Calculations on Pd4CuAgSn8 (C2/m) with GGA-PBEsol yield a density of electronic states g(E) within roughly 0.4 eV on either side of the Fermi level of 0.382 states/eV per atom and an enthalpy of mixing ΔH_mix from the R-3m end members Pd2AgSn4 and Pd2CuSn4 of 5.530 meV atom⁻¹.

With HSE, we obtain for Cu substituting for Fe (site 1 of 3) in FeGa (R-3m) (1 in 13) a density of electronic states g(E) within roughly 0.4 eV on either side of the Fermi level of 0.277 states/eV per atom, a degree of spin polarisation around EF of -17.68 %, a total magnetic moment per cell of 29.99 Bohr magnetons and a largest local magnetic moment (spin contribution) of 2.904 Bohr magnetons.

With HISS, we obtain for Mo3Ge4Si2 (C2/m) a density of electronic states g(E) within roughly 0.4 eV on either side of the Fermi level of 0.070 states/eV per atom.

Calculations on Co_Ir in Cu3Au-type NbIr3 (x_Co = 4.17%) with LDA yield a density of electronic states g(E) within roughly 0.4 eV on either side of the Fermi level of 0.499 states/eV per atom.

With GGA-PBEsol, we obtain for Al_Zn (site 1 of 2) in SrAg6Zn6 (C2/m) (sublattice concentration 1/12) a density of electronic states g(E) within roughly 0.4 eV on either side of the Fermi level of 0.316 states/eV per atom.

With GGA-PBEsol, we obtain for Ir substituting for Ru in NbRuPt2 (P4/mmm) (1 in 8) a density of electronic states g(E) within roughly 0.4 eV on either side of the Fermi level of 0.577 states/eV per atom.

With GGA-PBEsol, we obtain for TiPd2Zn3 (P4mm) a density of electronic states g(E) within roughly 0.4 eV on either side of the Fermi level of 0.563 states/eV per atom, a degree of spin polarisation around EF of 2.48 % and a largest local magnetic moment (spin contribution) of 0.344 Bohr magnetons.

Calculations on Ba2Al7Ge (P-4m2) with r²SCAN+SOC yield a density of electronic states g(E) within roughly 0.4 eV on either side of the Fermi level of 0.260 states/eV per atom.

With mBEEF, we obtain for Ni10Al2SeS3 (Amm2) a density of electronic states g(E) within roughly 0.4 eV on either side of the Fermi level of 0.499 states/eV per atom.

With GGA-PBEsol, we obtain for a neutral Si vacancy in Ti4Co7Si6 (Im-3m) (34-atom cell) a density of electronic states g(E) within roughly 0.4 eV on either side of the Fermi level of 0.589 states/eV per atom.

Calculations on Pb substituting for Au in TiAu4 (C2/m) (1 in 24) with v2-sregTM yield a density of electronic states g(E) within roughly 0.4 eV on either side of the Fermi level of 0.734 states/eV per atom.

Calculations on Ni_Pd in TaPd2 (Immm) (sublattice concentration 1/18) with GGA-PBEsol yield a density of electronic states g(E) within roughly 0.4 eV on either side of the Fermi level of 0.590 states/eV per atom.

With HSE, we obtain for W_Hf (site 2 of 4) in Hf7TiC8 (R-3m) (sublattice concentration 1/21) a density of electronic states g(E) within roughly 0.4 eV on either side of the Fermi level of 0.128 states/eV per atom.

With HSE, we obtain for Ni_Pt in PtAs (P-3m1) (sublattice concentration 1/18) a density of electronic states g(E) within roughly 0.4 eV on either side of the Fermi level of 0.338 states/eV per atom.

With r²SCAN+rVV10, we obtain for Nb substituting for In (site 1 of 2) in In3Te4 (R-3m) (1 in 12) a density of electronic states g(E) within roughly 0.4 eV on either side of the Fermi level of 0.418 states/eV per atom.

Calculations on Y3Sn2Ge2 (Cmcm) with BLYP yield a density of electronic states g(E) within roughly 0.4 eV on either side of the Fermi level of 0.391 states/eV per atom.

Calculations on Y3Ru2Al9 (Immm) with LDA yield a density of electronic states g(E) within roughly 0.4 eV on either side of the Fermi level of 0.417 states/eV per atom.

With r²SCAN+SOC, we obtain for Se_P (site 1 of 3) in W2P3 (C2/m) (sublattice concentration 1/18) a density of electronic states g(E) within roughly 0.4 eV on either side of the Fermi level of 0.335 states/eV per atom.

With r²SCAN+SOC, we obtain for Zr_Sc in ScIrRh6 (Fm-3m) (sublattice concentration 1/4) a density of electronic states g(E) within roughly 0.4 eV on either side of the Fermi level of 0.884 states/eV per atom.

With r²SCAN+SOC, we obtain for Re_Zr in 1T-ZrTe2 (P-3m1) (sublattice concentration 1/9) a density of electronic states g(E) within roughly 0.4 eV on either side of the Fermi level of 0.301 states/eV per atom, a largest local magnetic moment (spin contribution) of 1.860 Bohr magnetons and a largest magnitude of the atomic orbital moment μL of 0.084 Bohr magnetons.

Calculations on Ag substituting for Pt in SrPtAl6 (P4/mmm) (1 in 4) with HSE yield a density of electronic states g(E) within roughly 0.4 eV on either side of the Fermi level of 0.239 states/eV per atom.

Calculations on Cu4SnSb (F-43m) with r²SCAN yield a density of electronic states g(E) within roughly 0.4 eV on either side of the Fermi level of 0.310 states/eV per atom.

Calculations on Ta_V (9-fold site) in V3Al (P4/mmm) (x_Ta = 16.7%) with r²SCAN yield a density of electronic states g(E) within roughly 0.4 eV on either side of the Fermi level of 0.770 states/eV per atom.

With r²SCAN+D3(BJ), we obtain for neutral V_Sb in La4SnSbSe2 (P2/m) (32-atom host supercell) a density of electronic states g(E) within roughly 0.4 eV on either side of the Fermi level of 0.437 states/eV per atom.